Computed values

HgS2Zn (space group Pna2_1), biaxially strained by -1% in the (001) plane
functional: PET-MAD-S 1.6 (machine-learned potential)
lowest Γ-point phonon frequency excluding acoustic modes (imaginary reported as negative): 26.95 cm^-1

AuPt (space group R-3m)
functional: DFT-PBEsol
lowest Γ-point phonon frequency excluding acoustic modes (imaginary reported as negative): 69.88 cm^-1

pyrite-type silicon(IV) oxide (space group Pa-3), under 1.5 GPa pressure
functional: non-SCC DFTB (tight binding)
lowest Γ-point phonon frequency excluding acoustic modes (imaginary reported as negative): 373.1 cm^-1

Pt2SSe (space group P-4m2), -2% uniaxial deformation along [110]
functional: hybrid DFT (HSE06)
lowest Γ-point phonon frequency excluding acoustic modes (imaginary reported as negative): 102.9 cm^-1

Al2Fe3Si (space group P4/mmm)
functional: DFT (r2SCAN)
lowest Γ-point phonon frequency excluding acoustic modes (imaginary reported as negative): 162.8 cm^-1

BaPtZnIn (space group R3m), +0.75% uniaxial strain along [0001]
functional: DFT (r2SCAN)
lowest Γ-point phonon frequency excluding acoustic modes (imaginary reported as negative): 59.25 cm^-1

S2Se4Sn3 (space group P-3m1), biaxially strained by +1.5% in the (0001) plane
functional: DFT (LDA)
remark: doubtful: it relaxed to a cell whose proportions differ from the given one's by over 8%
lowest Γ-point phonon frequency excluding acoustic modes (imaginary reported as negative): 22.74 cm^-1

Al2BrClS2 (space group Cm)
functional: rVV10
lowest Γ-point phonon frequency excluding acoustic modes (imaginary reported as negative): 52.46 cm^-1

WTeO6 (space group R-3)
functional: DFT (r2SCAN)
lowest Γ-point phonon frequency excluding acoustic modes (imaginary reported as negative): 182.0 cm^-1
ε∞ (isotropic average): 5.315
polarization-averaged long-wavelength refractive index: 2.305
birefringence (ne − no): 0.059

Li2YBiTe4 (space group P2/m)
functional: rev-vdW-DF2
lowest Γ-point phonon frequency excluding acoustic modes (imaginary reported as negative): 27.25 cm^-1

NiPd4 (space group I4/mmm), uniaxially strained by +2% along [110], zero transverse strain
functional: MACE-MPA-0 (machine-learned potential)
lowest Γ-point phonon frequency excluding acoustic modes (imaginary reported as negative): 80.76 cm^-1

BiLi2O4Tl (space group I-42m)
functional: HISS+SOC
lowest Γ-point phonon frequency excluding acoustic modes (imaginary reported as negative): 100.5 cm^-1

Mg6SeTe5 (space group R3)
functional: PET-OMat-S (machine-learned potential)
lowest Γ-point phonon frequency excluding acoustic modes (imaginary reported as negative): 41.37 cm^-1

Li2Zn3 (space group P-3m1)
functional: PET-MAD-S 1.6 (machine-learned potential)
lowest Γ-point phonon frequency excluding acoustic modes (imaginary reported as negative): 22.40 cm^-1

Cu2GeS2Se (space group Imm2), -1% biaxial strain in the (001) plane
functional: DFT (r2SCAN)
lowest Γ-point phonon frequency excluding acoustic modes (imaginary reported as negative): 68.37 cm^-1

rhombohedral Sb2Te3 (space group R-3m), -1.6% uniaxial strain along [1-100]
functional: rVV10
lowest Γ-point phonon frequency excluding acoustic modes (imaginary reported as negative): 45.47 cm^-1